Calculated properties

## Ag$_{2}$Cu$_{3}$In [Cm, No. 8], (010)-oriented surface, 4.6 Å film
r2SCAN meta-GGA results
DOS near E$_{F}$ (about ±0.2 eV): 0.337 states/eV per atom

## Pt$_{8}$W [I4/mmm, No. 139], (001)-oriented surface, 7.8 Å film
r2SCAN meta-GGA results
DOS near E$_{F}$ (about ±0.2 eV): 1.106 states/eV per atom

## Ca$_{3}$Ge$_{2}$In$_{3}$Rh, thin (10-10)-oriented layer, about 13 Å thick (on the ordered crystal's own axes), with Ba for the outermost Ca
DFT (PBEsol) results
DOS near E$_{F}$ (about ±0.2 eV): 0.644 states/eV per atom

## Ru5Rh [P-6m2], (11-20) surface, 8.1 Å film
SOGGA results
DOS near E$_{F}$ (about ±0.2 eV): 1.479 states/eV per atom

## SnSi4C [Imm2]
PBEsol+D3 results
DOS near E$_{F}$ (about ±0.2 eV): 0.176 states/eV per atom

## Au$_{5}$InY$_{4}$ [P4/mmm, No. 123], (110)-oriented surface, 7.5 Å film
DFT (PBEsol) results
remark: doubtful
DOS near E$_{F}$ (about ±0.2 eV): 0.675 states/eV per atom

## Ga$_{2}$LaPt, thin (001)-oriented layer, about 9 Å thick (on the ordered crystal's own axes), with In for the outermost Ga
HISS results
DOS near E$_{F}$ (about ±0.2 eV): 0.579 states/eV per atom

## Ag$_{2}$Bi$_{2}$Sr [P4/nmm, No. 129]
HSE06 hybrid DFT results
DOS near E$_{F}$ (about ±0.2 eV): 0.234 states/eV per atom

## Au4Ag [C2/m], (110) surface, 10.3 Å film
r2SCAN meta-GGA results
DOS near E$_{F}$ (about ±0.2 eV): 0.249 states/eV per atom

## Fe$_{4}$Ni$_{7}$Pd [P-1, No. 2], (001)-oriented surface, 12.3 Å film
r2SCAN meta-GGA results
DOS near E$_{F}$ (about ±0.2 eV): 0.793 states/eV per atom
spin polarization near the Fermi level: -61.29 %
highest spin magnetic moment among all atomic sites: 3.303 Bohr magnetons

## Sc2Au3Ag [P4mm], (110) surface, 7.4 Å film
r²SCAN+SOC results
DOS near E$_{F}$ (about ±0.2 eV): 0.653 states/eV per atom

## Li2PtAl [F-43m], (110) surface, 6.4 Å film
HSE06 hybrid DFT results
DOS near E$_{F}$ (about ±0.2 eV): 0.349 states/eV per atom

## SeSn$_{2}$Te$_{2}$ [R-3m, No. 166], freestanding sheet, 2 layers
v2-sregTM results
remark: doubtful: the k-mesh, or the interpolation on it, may be too coarse
DOS near E$_{F}$ (about ±0.2 eV): 0.457 states/eV per atom

## Au$_{6}$Hf$_{2}$Ru [C2/m, No. 12], (100)-oriented surface, 12.0 Å film
HSE06 hybrid DFT results
DOS near E$_{F}$ (about ±0.2 eV): 0.356 states/eV per atom

## Mo$_{5}$V$_{2}$ [C2/m, No. 12], (001)-oriented surface, 20.4 Å film
r2SCAN meta-GGA results
DOS near E$_{F}$ (about ±0.2 eV): 0.604 states/eV per atom

## Ca$_{4}$Pt$_{3}$ [R-3m, No. 166], (10-11)-oriented surface, 12.4 Å film
OFR2 results
DOS near E$_{F}$ (about ±0.2 eV): 0.436 states/eV per atom

## IrRhTi$_{2}$ [Cmcm, No. 63], (001)-oriented surface, 8.5 Å film
r²SCAN+D3(BJ)-ATM results
DOS near E$_{F}$ (about ±0.2 eV): 0.799 states/eV per atom

## Ag$_{2}$CaIn [P6$_{3}$/mmc, No. 194]
r²SCAN+D4 results
DOS near E$_{F}$ (about ±0.2 eV): 0.401 states/eV per atom

## CoFeGaRh [F-43m, No. 216], (110)-oriented surface, 4.1 Å film
optPBE-vdW results
DOS near E$_{F}$ (about ±0.2 eV): 0.868 states/eV per atom
highest spin magnetic moment among all atomic sites: 2.963 Bohr magnetons

## Al$_{5}$Co$_{2}$NiRu$_{2}$ [Amm2, No. 38], (010)-oriented surface, 8.1 Å film
HSE12s results
DOS near E$_{F}$ (about ±0.2 eV): 0.315 states/eV per atom
spin polarization near the Fermi level: 6.77 %
highest spin magnetic moment among all atomic sites: 1.956 Bohr magnetons

## PdSe$_{2}$Sn [R-3m, No. 166], (11-20)-oriented surface, 3.9 Å film
r2SCAN meta-GGA results
DOS near E$_{F}$ (about ±0.2 eV): 0.438 states/eV per atom

## Mo$_{4}$NbW$_{2}$ [Fmmm, No. 69], (110)-oriented surface, 6.4 Å film
MVS results
DOS near E$_{F}$ (about ±0.2 eV): 0.836 states/eV per atom

## Mn$_{2}$Ni$_{4}$Zn$_{3}$ [C2/m, No. 12]
AM05 results
DOS near E$_{F}$ (about ±0.2 eV): 0.523 states/eV per atom
spin polarization near the Fermi level: 8.97 %
highest spin magnetic moment among all atomic sites: 3.021 Bohr magnetons

## NbW2Mo8 [C2/m], (110) surface, 8.3 Å film
HSE06 hybrid DFT results
DOS near E$_{F}$ (about ±0.2 eV): 0.646 states/eV per atom